Relaxed structures from a DFT study of the reaction NH2* → NH* + H* (decomposition of an adsorbed fragment; the group's H moves to a surface Si atom that is two bonds from its site, and its N atom bonds to a surface Si atom that is bonded to its site) at the two atoms of one dimer (Si-NH2 and Si-H) on otherwise clean Si(001)-2×1

They can include metastable forms and reference structures, such as a clean host or a free molecule. Learned potentials proposed many of the starting structures, and made any amorphous part.

A slab (H35NSi112), relaxed in r2SCAN+rVV10 with the first 64 atoms held:
148
Lattice="15.3748 0 0 0 15.3748 0 0 0 25" pbc="T T F"
H 1.922 0.789 6
H 5.766 0.789 6
H 9.609 0.789 6
H 13.453 0.789 6
H 1.922 3.055 6
H 5.766 3.055 6
H 9.609 3.055 6
H 13.453 3.055 6
H 1.922 4.633 6
H 5.766 4.633 6
H 9.609 4.633 6
H 13.453 4.633 6
H 1.922 6.899 6
H 5.766 6.899 6
H 9.609 6.899 6
H 13.453 6.899 6
H 1.922 8.476 6
H 5.766 8.476 6
H 9.609 8.476 6
H 13.453 8.476 6
H 1.922 10.742 6
H 5.766 10.742 6
H 9.609 10.742 6
H 13.453 10.742 6
H 1.922 12.32 6
H 5.766 12.32 6
H 9.609 12.32 6
H 13.453 12.32 6
H 1.922 14.586 6
H 5.766 14.586 6
H 9.609 14.586 6
H 13.453 14.586 6
Si 1.922 1.922 6.968
Si 5.766 1.922 6.968
Si 9.609 1.922 6.968
Si 13.453 1.922 6.968
Si 1.922 5.766 6.968
Si 5.766 5.766 6.968
Si 9.609 5.766 6.968
Si 13.453 5.766 6.968
Si 1.922 9.609 6.968
Si 5.766 9.609 6.968
Si 9.609 9.609 6.968
Si 13.453 9.609 6.968
Si 1.922 13.453 6.968
Si 5.766 13.453 6.968
Si 9.609 13.453 6.968
Si 13.453 13.453 6.968
Si 0 1.922 8.327
Si 3.844 1.922 8.327
Si 7.687 1.922 8.327
Si 11.531 1.922 8.327
Si 0 5.766 8.327
Si 3.844 5.766 8.327
Si 7.687 5.766 8.327
Si 11.531 5.766 8.327
Si 0 9.609 8.327
Si 3.844 9.609 8.327
Si 7.687 9.609 8.327
Si 11.531 9.609 8.327
Si 0 13.453 8.327
Si 3.844 13.453 8.327
Si 7.687 13.453 8.327
Si 11.531 13.453 8.327
Si 3.86 0 9.687
Si 7.623 0 9.682
Si 11.544 0 9.687
Si 15.309 0 9.682
Si 3.905 3.842 9.679
Si 7.674 3.843 9.687
Si 11.586 3.845 9.689
Si 15.354 3.843 9.685
Si 3.861 7.687 9.684
Si 7.63 7.687 9.678
Si 11.558 7.687 9.678
Si 15.311 7.688 9.681
Si 3.905 11.533 9.679
Si 7.675 11.532 9.686
Si 11.588 11.53 9.688
Si 15.354 11.532 9.686
Si 1.889 0 10.941
Si 9.574 -0.001 10.944
Si 1.951 3.843 10.937
Si 1.892 7.686 10.939
Si 9.59 7.685 10.925
Si 1.952 11.532 10.937
Si 9.633 3.854 10.961
Si 9.634 11.524 10.96
Si 5.739 0 11.144
Si 13.424 0 11.142
Si 5.791 3.837 11.132
Si 13.478 3.846 11.144
Si 5.742 7.684 11.133
Si 13.431 7.688 11.144
Si 5.792 11.539 11.132
Si 13.478 11.53 11.145
Si 1.922 1.924 12.266
Si 9.606 1.92 12.276
Si 1.923 5.764 12.265
Si 9.64 5.785 12.27
Si 1.924 9.61 12.263
Si 9.646 9.589 12.263
Si 1.922 13.451 12.267
Si 9.607 13.455 12.28
Si 5.762 5.758 12.532
Si 5.758 9.613 12.528
Si 5.769 1.922 12.553
Si 13.453 1.921 12.551
Si 13.447 5.765 12.552
Si 13.447 9.611 12.555
Si 5.771 13.453 12.554
Si 13.454 13.454 12.551
Si 0.107 1.815 13.804
Si 7.792 1.809 13.818
Si 3.738 2.03 13.8
Si 11.427 2.021 13.808
Si 3.741 5.653 13.797
Si 11.417 5.717 13.801
Si 7.793 5.827 13.77
Si 0.105 5.87 13.796
Si 0.108 9.502 13.796
Si 7.796 9.57 13.753
Si 3.74 9.72 13.797
Si 11.416 9.661 13.802
Si 3.74 13.345 13.801
Si 11.429 13.355 13.811
Si 0.108 13.558 13.805
Si 7.791 13.574 13.823
Si 2.856 0 14.535
Si 10.535 0.001 14.549
Si 0.993 3.844 14.535
Si 8.716 3.823 14.52
Si 2.861 7.686 14.526
Si 0.994 11.528 14.536
Si 8.72 11.565 14.533
Si 10.883 7.687 14.982
Si 8.484 7.717 15.057
Si 10.925 3.863 15.225
Si 0.64 7.686 15.248
Si 10.93 11.514 15.231
Si 0.633 -0.001 15.261
Si 8.309 0.006 15.285
Si 3.219 3.843 15.262
Si 3.221 11.531 15.261
H 11.379 7.684 16.392
N 7.938 7.858 16.682
H 6.959 7.976 16.894
H 8.414 7.363 17.421

A slab (H35NSi112), relaxed in r2SCAN+rVV10 with the first 64 atoms held:
148
Lattice="15.3748 0 0 0 15.3748 0 0 0 25" pbc="T T F"
H 1.922 0.789 6
H 5.766 0.789 6
H 9.609 0.789 6
H 13.453 0.789 6
H 1.922 3.055 6
H 5.766 3.055 6
H 9.609 3.055 6
H 13.453 3.055 6
H 1.922 4.633 6
H 5.766 4.633 6
H 9.609 4.633 6
H 13.453 4.633 6
H 1.922 6.899 6
H 5.766 6.899 6
H 9.609 6.899 6
H 13.453 6.899 6
H 1.922 8.476 6
H 5.766 8.476 6
H 9.609 8.476 6
H 13.453 8.476 6
H 1.922 10.742 6
H 5.766 10.742 6
H 9.609 10.742 6
H 13.453 10.742 6
H 1.922 12.32 6
H 5.766 12.32 6
H 9.609 12.32 6
H 13.453 12.32 6
H 1.922 14.586 6
H 5.766 14.586 6
H 9.609 14.586 6
H 13.453 14.586 6
Si 1.922 1.922 6.968
Si 5.766 1.922 6.968
Si 9.609 1.922 6.968
Si 13.453 1.922 6.968
Si 1.922 5.766 6.968
Si 5.766 5.766 6.968
Si 9.609 5.766 6.968
Si 13.453 5.766 6.968
Si 1.922 9.609 6.968
Si 5.766 9.609 6.968
Si 9.609 9.609 6.968
Si 13.453 9.609 6.968
Si 1.922 13.453 6.968
Si 5.766 13.453 6.968
Si 9.609 13.453 6.968
Si 13.453 13.453 6.968
Si 0 1.922 8.327
Si 3.844 1.922 8.327
Si 7.687 1.922 8.327
Si 11.531 1.922 8.327
Si 0 5.766 8.327
Si 3.844 5.766 8.327
Si 7.687 5.766 8.327
Si 11.531 5.766 8.327
Si 0 9.609 8.327
Si 3.844 9.609 8.327
Si 7.687 9.609 8.327
Si 11.531 9.609 8.327
Si 0 13.453 8.327
Si 3.844 13.453 8.327
Si 7.687 13.453 8.327
Si 11.531 13.453 8.327
Si 3.908 0 9.681
Si 7.673 0 9.687
Si 11.594 0 9.683
Si 15.357 0 9.687
Si 3.862 3.843 9.684
Si 7.63 3.845 9.688
Si 11.544 3.842 9.687
Si 15.314 3.842 9.679
Si 3.908 7.687 9.681
Si 7.662 7.687 9.679
Si 11.593 7.687 9.677
Si 15.36 7.687 9.685
Si 3.862 11.532 9.684
Si 7.63 11.53 9.688
Si 11.544 11.532 9.687
Si 15.314 11.533 9.679
Si 1.953 0 10.939
Si 9.642 0 10.945
Si 1.892 3.844 10.939
Si 1.955 7.687 10.941
Si 9.634 7.688 10.924
Si 1.892 11.531 10.939
Si 9.583 3.851 10.959
Si 9.583 11.524 10.958
Si 5.794 0 11.142
Si 13.479 0 11.146
Si 5.737 3.845 11.141
Si 13.427 3.837 11.134
Si 5.788 7.687 11.142
Si 13.479 7.688 11.135
Si 5.737 11.53 11.141
Si 13.427 11.538 11.134
Si 1.921 1.922 12.266
Si 9.608 1.92 12.279
Si 1.925 5.764 12.268
Si 9.583 5.784 12.263
Si 1.925 9.61 12.269
Si 9.583 9.591 12.263
Si 1.92 13.453 12.265
Si 9.607 13.454 12.278
Si 5.762 1.922 12.549
Si 5.769 5.763 12.55
Si 13.466 5.759 12.534
Si 5.769 9.612 12.549
Si 13.466 9.616 12.534
Si 5.762 13.453 12.549
Si 13.449 1.922 12.555
Si 13.449 13.453 12.556
Si 3.734 1.816 13.803
Si 11.424 1.807 13.819
Si 0.106 2.029 13.803
Si 7.785 2.022 13.81
Si 0.109 5.654 13.8
Si 7.804 5.719 13.787
Si 11.429 5.813 13.762
Si 3.742 5.874 13.802
Si 3.742 9.502 13.802
Si 11.429 9.562 13.763
Si 0.108 9.719 13.801
Si 7.803 9.656 13.787
Si 0.106 13.344 13.803
Si 7.785 13.352 13.809
Si 3.734 13.561 13.802
Si 11.423 13.569 13.819
Si 0.991 -0.001 14.536
Si 8.676 0 14.55
Si 2.854 3.847 14.537
Si 10.499 3.819 14.534
Si 0.99 7.687 14.529
Si 2.853 11.529 14.535
Si 10.498 11.557 14.535
Si 8.284 7.687 14.992
Si 10.722 7.688 15.005
Si 8.285 3.867 15.223
Si 8.285 11.507 15.223
Si 3.214 0.001 15.262
Si 10.901 0 15.281
Si 0.628 3.843 15.264
Si 3.211 7.688 15.258
Si 0.629 11.531 15.264
H 11.3 7.688 16.381
N 7.504 7.688 16.525
H 7.494 6.855 17.095
H 7.491 8.523 17.091

A slab (H35NSi112), relaxed in r2SCAN+rVV10 with the first 64 atoms held:
148
Lattice="15.3748 0 0 0 15.3748 0 0 0 25" pbc="T T F"
H 1.922 0.789 6
H 5.766 0.789 6
H 9.609 0.789 6
H 13.453 0.789 6
H 1.922 3.055 6
H 5.766 3.055 6
H 9.609 3.055 6
H 13.453 3.055 6
H 1.922 4.633 6
H 5.766 4.633 6
H 9.609 4.633 6
H 13.453 4.633 6
H 1.922 6.899 6
H 5.766 6.899 6
H 9.609 6.899 6
H 13.453 6.899 6
H 1.922 8.476 6
H 5.766 8.476 6
H 9.609 8.476 6
H 13.453 8.476 6
H 1.922 10.742 6
H 5.766 10.742 6
H 9.609 10.742 6
H 13.453 10.742 6
H 1.922 12.32 6
H 5.766 12.32 6
H 9.609 12.32 6
H 13.453 12.32 6
H 1.922 14.586 6
H 5.766 14.586 6
H 9.609 14.586 6
H 13.453 14.586 6
Si 1.922 1.922 6.968
Si 5.766 1.922 6.968
Si 9.609 1.922 6.968
Si 13.453 1.922 6.968
Si 1.922 5.766 6.968
Si 5.766 5.766 6.968
Si 9.609 5.766 6.968
Si 13.453 5.766 6.968
Si 1.922 9.609 6.968
Si 5.766 9.609 6.968
Si 9.609 9.609 6.968
Si 13.453 9.609 6.968
Si 1.922 13.453 6.968
Si 5.766 13.453 6.968
Si 9.609 13.453 6.968
Si 13.453 13.453 6.968
Si 0 1.922 8.327
Si 3.844 1.922 8.327
Si 7.687 1.922 8.327
Si 11.531 1.922 8.327
Si 0 5.766 8.327
Si 3.844 5.766 8.327
Si 7.687 5.766 8.327
Si 11.531 5.766 8.327
Si 0 9.609 8.327
Si 3.844 9.609 8.327
Si 7.687 9.609 8.327
Si 11.531 9.609 8.327
Si 0 13.453 8.327
Si 3.844 13.453 8.327
Si 7.687 13.453 8.327
Si 11.531 13.453 8.327
Si 3.913 0.001 9.684
Si 11.591 0.001 9.688
Si 15.356 0.001 9.688
Si 3.858 3.841 9.682
Si 7.638 3.848 9.692
Si 11.543 3.846 9.695
Si 15.313 3.841 9.678
Si 3.9 7.687 9.675
Si 7.663 7.688 9.678
Si 11.585 7.687 9.684
Si 15.355 7.685 9.679
Si 3.854 11.537 9.673
Si 7.639 11.526 9.691
Si 11.541 11.524 9.692
Si 15.32 11.537 9.668
Si 7.679 15.373 9.691
Si 1.956 0.005 10.938
Si 1.889 3.841 10.938
Si 1.947 7.685 10.935
Si 9.622 7.661 10.941
Si 1.892 11.539 10.935
Si 9.642 -0.001 10.961
Si 9.584 3.837 10.981
Si 9.584 11.493 10.987
Si 5.8 0.011 11.146
Si 13.479 0.015 11.147
Si 5.736 3.834 11.129
Si 13.433 3.832 11.134
Si 5.784 7.688 11.127
Si 13.478 7.679 11.131
Si 5.728 11.56 11.116
Si 13.44 11.558 11.113
Si 1.924 1.923 12.273
Si 9.625 1.909 12.305
Si 1.923 5.765 12.262
Si 9.618 5.781 12.302
Si 9.601 9.535 12.316
Si 1.919 9.612 12.251
Si 9.616 13.435 12.282
Si 1.925 13.458 12.265
Si 5.758 5.759 12.519
Si 13.459 5.753 12.534
Si 5.715 9.639 12.492
Si 13.501 9.634 12.486
Si 13.459 13.463 12.545
Si 5.785 1.928 12.561
Si 13.432 1.928 12.571
Si 5.768 13.463 12.552
Si 11.506 9.575 13.746
Si 3.748 1.821 13.8
Si 11.4 1.893 13.823
Si 0.1 2.035 13.801
Si 7.801 2.074 13.838
Si 7.772 5.584 13.781
Si 0.107 5.653 13.798
Si 11.436 5.708 13.787
Si 3.742 5.871 13.788
Si 3.723 9.515 13.784
Si 0.116 9.725 13.79
Si 7.699 9.768 13.773
Si 0.111 13.356 13.798
Si 7.801 13.388 13.804
Si 3.74 13.573 13.805
Si 11.443 13.594 13.817
Si 0.993 0.011 14.537
Si 8.692 0.049 14.542
Si 2.859 3.846 14.537
Si 0.991 7.686 14.52
Si 2.847 11.546 14.528
Si 10.558 11.57 14.512
Si 8.19 7.685 14.643
Si 10.744 3.818 15.026
Si 11.215 7.648 15.095
Si 10.914 0.037 15.238
Si 3.22 7.693 15.242
Si 8.34 11.547 15.216
Si 3.218 0.011 15.263
Si 0.635 3.845 15.26
Si 8.318 3.855 15.336
Si 0.625 11.538 15.256
N 9.555 7.823 15.677
H 12.134 7.669 16.267
H 9.484 8.657 16.261
H 11.411 3.852 16.363

A slab (H35NSi112), relaxed in r2SCAN+rVV10 with the first 64 atoms held:
148
Lattice="15.3748 0 0 0 15.3748 0 0 0 25" pbc="T T F"
H 1.922 0.789 6
H 5.766 0.789 6
H 9.609 0.789 6
H 13.453 0.789 6
H 1.922 3.055 6
H 5.766 3.055 6
H 9.609 3.055 6
H 13.453 3.055 6
H 1.922 4.633 6
H 5.766 4.633 6
H 9.609 4.633 6
H 13.453 4.633 6
H 1.922 6.899 6
H 5.766 6.899 6
H 9.609 6.899 6
H 13.453 6.899 6
H 1.922 8.476 6
H 5.766 8.476 6
H 9.609 8.476 6
H 13.453 8.476 6
H 1.922 10.742 6
H 5.766 10.742 6
H 9.609 10.742 6
H 13.453 10.742 6
H 1.922 12.32 6
H 5.766 12.32 6
H 9.609 12.32 6
H 13.453 12.32 6
H 1.922 14.586 6
H 5.766 14.586 6
H 9.609 14.586 6
H 13.453 14.586 6
Si 1.922 1.922 6.968
Si 5.766 1.922 6.968
Si 9.609 1.922 6.968
Si 13.453 1.922 6.968
Si 1.922 5.766 6.968
Si 5.766 5.766 6.968
Si 9.609 5.766 6.968
Si 13.453 5.766 6.968
Si 1.922 9.609 6.968
Si 5.766 9.609 6.968
Si 9.609 9.609 6.968
Si 13.453 9.609 6.968
Si 1.922 13.453 6.968
Si 5.766 13.453 6.968
Si 9.609 13.453 6.968
Si 13.453 13.453 6.968
Si 0 1.922 8.327
Si 3.844 1.922 8.327
Si 7.687 1.922 8.327
Si 11.531 1.922 8.327
Si 0 5.766 8.327
Si 3.844 5.766 8.327
Si 7.687 5.766 8.327
Si 11.531 5.766 8.327
Si 0 9.609 8.327
Si 3.844 9.609 8.327
Si 7.687 9.609 8.327
Si 11.531 9.609 8.327
Si 0 13.453 8.327
Si 3.844 13.453 8.327
Si 7.687 13.453 8.327
Si 11.531 13.453 8.327
Si 3.91 0.001 9.679
Si 7.682 0.004 9.69
Si 11.6 0 9.682
Si 3.865 3.843 9.678
Si 7.633 3.845 9.681
Si 11.566 3.842 9.675
Si 15.328 3.84 9.672
Si 3.914 7.688 9.691
Si 7.664 7.688 9.687
Si 11.569 7.69 9.699
Si 15.35 7.688 9.685
Si 3.84 11.538 9.672
Si 7.631 11.531 9.685
Si 11.521 11.523 9.702
Si 15.3 11.533 9.678
Si 15.361 15.373 9.688
Si 1.902 3.842 10.938
Si 9.601 3.824 10.927
Si 1.949 7.69 10.935
Si 1.876 11.539 10.937
Si 1.959 15.373 10.941
Si 9.607 7.707 10.977
Si 9.558 11.493 10.995
Si 9.653 15.358 10.95
Si 5.796 0.012 11.133
Si 5.74 3.843 11.13
Si 13.449 3.819 11.12
Si 13.469 7.692 11.142
Si 13.418 11.534 11.136
Si 5.718 11.58 11.101
Si 13.485 15.355 11.144
Si 5.806 7.716 11.162
Si 9.612 5.747 12.239
Si 1.936 1.922 12.265
Si 9.632 1.917 12.276
Si 1.934 5.767 12.258
Si 1.907 9.613 12.256
Si 9.629 13.442 12.275
Si 1.919 13.454 12.276
Si 9.523 9.578 12.381
Si 5.778 1.926 12.547
Si 13.475 1.908 12.54
Si 13.502 5.739 12.508
Si 5.764 5.758 12.541
Si 13.439 9.617 12.549
Si 5.759 9.696 12.509
Si 5.772 13.476 12.542
Si 13.431 13.441 12.566
Si 7.802 5.417 13.747
Si 11.47 5.713 13.725
Si 3.751 1.822 13.804
Si 11.469 1.753 13.818
Si 0.123 2.02 13.796
Si 7.813 1.985 13.793
Si 0.129 5.648 13.802
Si 3.743 5.876 13.8
Si 3.734 9.534 13.765
Si 0.097 9.722 13.801
Si 11.398 9.659 13.789
Si 0.095 13.341 13.806
Si 7.802 13.383 13.784
Si 11.395 13.461 13.804
Si 3.747 13.573 13.803
Si 7.692 9.95 13.889
Si 10.524 3.73 14.54
Si 2.858 3.846 14.538
Si 0.991 7.694 14.529
Si 2.85 11.552 14.532
Si 0.996 15.363 14.537
Si 8.719 15.364 14.495
Si 8.57 7.326 14.702
Si 10.894 7.653 14.931
N 7.474 8.563 14.999
Si 10.726 11.56 15.035
Si 3.225 7.712 15.234
H 6.514 8.31 15.211
Si 10.93 15.312 15.238
Si 3.221 0.007 15.261
Si 8.305 3.719 15.33
Si 0.634 3.833 15.264
Si 0.629 11.532 15.264
Si 8.307 11.684 15.326
H 11.244 7.603 16.381
H 11.398 11.541 16.369

A slab (H35NSi112), relaxed in r2SCAN+rVV10 with the first 64 atoms held:
148
Lattice="15.3748 0 0 0 15.3748 0 0 0 25" pbc="T T F"
H 1.922 0.789 6
H 5.766 0.789 6
H 9.609 0.789 6
H 13.453 0.789 6
H 1.922 3.055 6
H 5.766 3.055 6
H 9.609 3.055 6
H 13.453 3.055 6
H 1.922 4.633 6
H 5.766 4.633 6
H 9.609 4.633 6
H 13.453 4.633 6
H 1.922 6.899 6
H 5.766 6.899 6
H 9.609 6.899 6
H 13.453 6.899 6
H 1.922 8.476 6
H 5.766 8.476 6
H 9.609 8.476 6
H 13.453 8.476 6
H 1.922 10.742 6
H 5.766 10.742 6
H 9.609 10.742 6
H 13.453 10.742 6
H 1.922 12.32 6
H 5.766 12.32 6
H 9.609 12.32 6
H 13.453 12.32 6
H 1.922 14.586 6
H 5.766 14.586 6
H 9.609 14.586 6
H 13.453 14.586 6
Si 1.922 1.922 6.968
Si 5.766 1.922 6.968
Si 9.609 1.922 6.968
Si 13.453 1.922 6.968
Si 1.922 5.766 6.968
Si 5.766 5.766 6.968
Si 9.609 5.766 6.968
Si 13.453 5.766 6.968
Si 1.922 9.609 6.968
Si 5.766 9.609 6.968
Si 9.609 9.609 6.968
Si 13.453 9.609 6.968
Si 1.922 13.453 6.968
Si 5.766 13.453 6.968
Si 9.609 13.453 6.968
Si 13.453 13.453 6.968
Si 0 1.922 8.327
Si 3.844 1.922 8.327
Si 7.687 1.922 8.327
Si 11.531 1.922 8.327
Si 0 5.766 8.327
Si 3.844 5.766 8.327
Si 7.687 5.766 8.327
Si 11.531 5.766 8.327
Si 0 9.609 8.327
Si 3.844 9.609 8.327
Si 7.687 9.609 8.327
Si 11.531 9.609 8.327
Si 0 13.453 8.327
Si 3.844 13.453 8.327
Si 7.687 13.453 8.327
Si 11.531 13.453 8.327
Si 3.908 0.004 9.679
Si 7.678 0.003 9.689
Si 11.596 0.001 9.682
Si 15.359 0 9.687
Si 3.866 3.843 9.678
Si 7.634 3.844 9.68
Si 11.57 3.837 9.669
Si 15.331 3.84 9.671
Si 3.905 7.691 9.681
Si 7.667 7.691 9.685
Si 11.58 7.696 9.69
Si 15.355 7.689 9.684
Si 3.846 11.537 9.679
Si 7.632 11.525 9.697
Si 11.51 11.514 9.716
Si 15.3 11.533 9.678
Si 1.956 0.001 10.94
Si 1.903 3.846 10.939
Si 9.608 3.8 10.916
Si 1.95 7.693 10.939
Si 1.877 11.538 10.938
Si 9.647 15.343 10.948
Si 9.624 7.704 10.959
Si 9.546 11.449 11.032
Si 5.794 0.019 11.134
Si 13.45 3.823 11.115
Si 5.74 3.851 11.131
Si 5.79 7.717 11.139
Si 13.475 7.699 11.138
Si 13.417 11.539 11.136
Si 5.722 11.564 11.12
Si 13.482 15.364 11.143
Si 9.634 5.734 12.188
Si 1.934 1.925 12.263
Si 9.623 1.903 12.284
Si 1.938 5.77 12.264
Si 1.904 9.615 12.264
Si 9.635 13.426 12.268
Si 1.919 13.457 12.273
Si 9.533 9.512 12.448
Si 13.471 1.917 12.542
Si 13.508 5.745 12.497
Si 5.755 5.781 12.521
Si 13.446 9.624 12.549
Si 5.729 9.66 12.527
Si 5.764 13.482 12.539
Si 5.776 1.939 12.55
Si 13.435 13.45 12.561
Si 7.828 5.618 13.672
Si 11.476 5.741 13.698
Si 3.747 1.828 13.802
Si 11.462 1.779 13.822
Si 0.121 2.028 13.796
Si 7.8 2.077 13.816
Si 0.126 5.653 13.796
Si 3.748 5.888 13.808
Si 3.718 9.521 13.789
Si 11.432 9.642 13.825
Si 0.094 9.726 13.803
Si 0.096 13.348 13.803
Si 7.805 13.466 13.761
Si 11.401 13.481 13.797
Si 3.742 13.574 13.804
Si 7.62 9.907 13.949
Si 8.718 0.072 14.515
Si 10.525 3.776 14.525
Si 2.861 3.856 14.534
Si 0.987 7.696 14.524
Si 2.848 11.55 14.537
Si 0.993 15.371 14.535
Si 8.595 7.552 14.646
Si 10.936 7.639 14.974
Si 10.76 11.571 15.024
Si 10.932 15.331 15.234
Si 3.218 0.012 15.258
Si 0.637 3.842 15.261
Si 8.309 3.893 15.27
Si 3.211 7.707 15.254
N 7.514 8.705 15.269
Si 0.625 11.538 15.262
Si 8.333 11.728 15.259
H 7.651 9.147 16.175
H 11.333 7.545 16.409
H 11.384 11.571 16.381

A slab (H37NSi112), relaxed in r2SCAN+rVV10 with the first 64 atoms held:
150
Lattice="15.3748 0 0 0 15.3748 0 0 0 25" pbc="T T F"
H 1.922 0.789 6
H 5.766 0.789 6
H 9.609 0.789 6
H 13.453 0.789 6
H 1.922 3.055 6
H 5.766 3.055 6
H 9.609 3.055 6
H 13.453 3.055 6
H 1.922 4.633 6
H 5.766 4.633 6
H 9.609 4.633 6
H 13.453 4.633 6
H 1.922 6.899 6
H 5.766 6.899 6
H 9.609 6.899 6
H 13.453 6.899 6
H 1.922 8.476 6
H 5.766 8.476 6
H 9.609 8.476 6
H 13.453 8.476 6
H 1.922 10.742 6
H 5.766 10.742 6
H 9.609 10.742 6
H 13.453 10.742 6
H 1.922 12.32 6
H 5.766 12.32 6
H 9.609 12.32 6
H 13.453 12.32 6
H 1.922 14.586 6
H 5.766 14.586 6
H 9.609 14.586 6
H 13.453 14.586 6
Si 1.922 1.922 6.968
Si 5.766 1.922 6.968
Si 9.609 1.922 6.968
Si 13.453 1.922 6.968
Si 1.922 5.766 6.968
Si 5.766 5.766 6.968
Si 9.609 5.766 6.968
Si 13.453 5.766 6.968
Si 1.922 9.609 6.968
Si 5.766 9.609 6.968
Si 9.609 9.609 6.968
Si 13.453 9.609 6.968
Si 1.922 13.453 6.968
Si 5.766 13.453 6.968
Si 9.609 13.453 6.968
Si 13.453 13.453 6.968
Si 0 1.922 8.327
Si 3.844 1.922 8.327
Si 7.687 1.922 8.327
Si 11.531 1.922 8.327
Si 0 5.766 8.327
Si 3.844 5.766 8.327
Si 7.687 5.766 8.327
Si 11.531 5.766 8.327
Si 0 9.609 8.327
Si 3.844 9.609 8.327
Si 7.687 9.609 8.327
Si 11.531 9.609 8.327
Si 0 13.453 8.327
Si 3.844 13.453 8.327
Si 7.687 13.453 8.327
Si 11.531 13.453 8.327
Si 7.675 -0.001 9.686
Si 11.588 0.001 9.687
Si 15.353 0 9.687
Si 3.86 3.842 9.68
Si 7.643 3.848 9.689
Si 11.548 3.846 9.686
Si 15.317 3.841 9.675
Si 3.901 7.688 9.676
Si 7.664 7.687 9.681
Si 11.582 7.685 9.685
Si 15.355 7.688 9.683
Si 3.863 11.534 9.683
Si 7.64 11.528 9.693
Si 11.537 11.529 9.694
Si 15.317 11.535 9.675
Si 3.906 15.373 9.679
Si 1.952 0.002 10.937
Si 1.892 3.843 10.936
Si 1.949 7.689 10.937
Si 9.624 7.678 10.946
Si 1.893 11.534 10.937
Si 9.635 0.002 10.957
Si 9.594 3.872 10.97
Si 9.583 11.502 10.988
Si 13.476 0.005 11.147
Si 5.74 3.838 11.125
Si 13.437 3.831 11.126
Si 5.782 7.691 11.128
Si 13.476 7.687 11.133
Si 5.74 11.535 11.136
Si 13.433 11.547 11.124
Si 5.792 15.366 11.133
Si 1.922 1.923 12.265
Si 9.642 1.935 12.265
Si 1.921 5.766 12.261
Si 9.605 5.797 12.308
Si 1.922 9.612 12.263
Si 9.578 9.561 12.31
Si 9.612 13.449 12.292
Si 1.925 13.456 12.263
Si 5.755 1.914 12.529
Si 5.751 5.759 12.519
Si 13.466 5.753 12.521
Si 5.764 9.616 12.533
Si 13.475 9.627 12.514
Si 13.443 1.924 12.557
Si 5.771 13.452 12.554
Si 13.453 13.455 12.554
Si 3.738 1.813 13.799
Si 11.407 1.87 13.806
Si 0.104 2.031 13.797
Si 7.792 1.953 13.756
Si 0.106 5.654 13.792
Si 7.762 5.763 13.775
Si 11.45 5.757 13.769
Si 3.737 5.874 13.789
Si 3.741 9.506 13.79
Si 7.77 9.643 13.81
Si 11.462 9.576 13.763
Si 0.109 9.725 13.796
Si 7.791 13.339 13.83
Si 0.111 13.351 13.799
Si 3.74 13.564 13.8
Si 11.434 13.57 13.828
Si 0.995 0.006 14.533
Si 2.856 3.846 14.528
Si 0.985 7.688 14.522
Si 2.858 11.533 14.53
Si 10.516 11.561 14.546
Si 8.726 15.344 14.548
Si 10.839 3.83 14.987
Si 8.433 3.851 14.995
Si 8 7.69 15.112
Si 11.16 7.664 15.126
Si 3.21 7.69 15.245
Si 8.303 11.492 15.227
Si 3.219 0.002 15.262
Si 10.939 0.03 15.253
Si 0.633 3.844 15.256
Si 0.635 11.538 15.256
N 9.583 7.661 15.851
H 7.016 7.676 16.231
H 12.147 7.677 16.241
H 7.886 3.82 16.383
H 11.349 3.85 16.39
H 9.581 7.801 16.854
